Computed values

Compound	Symmetry	Method	Lowest zone-center optical phonon frequency (negative if imaginary) [cm^-1]
InAlSb$_{2}$	R3m	SevenNet-0+D3(BJ) (machine-learned potential)	45.06